First-principles data

[HSE06 with spin–orbit coupling] Hg0.25Mg0.75S0.875Te0.125/GaAs0.25P0.375Sb0.375 on InP(110): valence band offset ΔE_v (positive if lower in GaAs0.25P0.375Sb0.375) = -1.44 eV, theoretical energy gap of Hg0.25Mg0.75S0.875Te0.125 = 2.18 eV, theoretical energy gap of GaAs0.25P0.375Sb0.375 = 0.711 eV
[a dielectric-dependent hybrid with spin–orbit coupling] BaZrO3/SrZr0.75Ge0.25O3 on LaInO3(001): valence band offset ΔE_v (positive if lower in SrZr0.75Ge0.25O3) = -0.133 eV, theoretical energy gap of BaZrO3 = 5.27 eV, theoretical energy gap of SrZr0.75Ge0.25O3 = 5.91 eV
[a dielectric-dependent hybrid with spin–orbit coupling] PbZrO3/BiScO3 on BiScO3(001): valence band offset ΔE_v (positive if lower in BiScO3) = 0.0282 eV, theoretical energy gap of PbZrO3 = 3.34 eV, theoretical energy gap of BiScO3 = 3.49 eV
[a dielectric-dependent hybrid with spin–orbit coupling] LaInO3/YInO3 on BaSn0.5Ti0.5O3(001): valence band offset ΔE_v (positive if lower in YInO3) = 0.110 eV, theoretical energy gap of LaInO3 = 4.87 eV, theoretical energy gap of YInO3 = 4.72 eV